Q: What does GGA-PBEsol give for tetragonal CaRhAlSi2 (I-4m2) (remark: without LO-TO splitting)?
A: The top optical phonon is 428 cm⁻¹.

Q: What does r²SCAN give for Ga4AlP4Sb (Imm2) (-1% biaxial strain in the (001) plane) (remark: without LO-TO splitting)?
A: The top optical phonon is 444 cm⁻¹.

Q: What does r2SCAN+D3(BJ)-ATM give for tetragonal ordered Cs0.5Rb0.5K2TeH (I4/mmm) (remark: without LO-TO splitting)?
A: The top optical phonon is 908 cm⁻¹.

Task: estimate the GGA-PBEsol result for InAl3P2As2 (P-4m2) (remark: without LO-TO splitting).
Answer: top optical phonon 417 cm⁻¹

Q: What does HISS give for orthorhombic Zr2Ni2Sn (Cmmm) (remark: without LO-TO splitting)?
A: The top optical phonon is 256 cm⁻¹.

Task: estimate the rVV10 result for HfZrSe2Te2 (C2/m) (-1.6% biaxial strain in the (100) plane) (remark: without LO-TO splitting).
Answer: top optical phonon 221 cm⁻¹

Task: estimate the Stillinger-Weber (force field) result for CdHgZn2S4 (R3m) (-1.5% uniaxial strain along [11-20]) (remark: without LO-TO splitting).
Answer: top optical phonon 454 cm⁻¹

Task: estimate the GGA-PBEsol result for SnGe4 (R3m) (at 6 GPa) (remark: without LO-TO splitting).
Answer: top optical phonon 298 cm⁻¹